DFT results

compound & symmetry & theory & remark & alloy formation enthalpy from the I4/mmm parent compounds HfTaGe and NbTaGe [meV/atom] \\
\hline
orthorhombic Hf3NbTa4Ge4 & Amm2 & MACE-MPA-0 (machine-learned potential) & doubtful: the cell and its end members may not have kept one structure & -3.865 \\